Simulation summary

* Ir₇Ga (space group Fm3̄m): OFR2 (remark: doubtful: it includes the strain energy of another functional's geometry) formation energy -0.08 eV per atom
* Li₂CrOBr₅ (space group Cm): HSE formation energy -1.15 eV per atom
* ZrInSn (space group Cmcm): mBEEF (remark: doubtful: it includes the strain energy of another functional's geometry) formation energy -0.46 eV per atom
* NaLi2AgSr2S4 (space group Cm): BEEF-vdW formation energy -1.50 eV per atom
* BaCuSbSe3 (space group P21/m): r²SCAN formation energy -0.95 eV per atom
* HfRuI₂Br₄ (space group C2/m): rVV10 formation energy -1.12 eV per atom
* cubic perovskite BaNbO3 (space group Pm-3m): GGA-PBEsol formation energy -2.97 eV per atom
* In₄Sn₄Bi₃Sb (space group P4̄3m): GGA-PBEsol formation energy 0.11 eV per atom
* Pb₄SSe₂Te (space group P2/m): PET-MAD-S 1.6 (machine-learned potential) formation energy -0.62 eV per atom
* La₂MnFeO₆ (space group R3̄): GGA-PBEsol formation energy -2.60 eV per atom
* CaTiPt₂Ge (space group I4̄m2): PET-OMat-S (machine-learned potential) formation energy -0.83 eV per atom
* HfZr₂TiO₈ (space group Imm2): LAK (remark: doubtful: it includes the strain energy of another functional's geometry) formation energy -3.70 eV per atom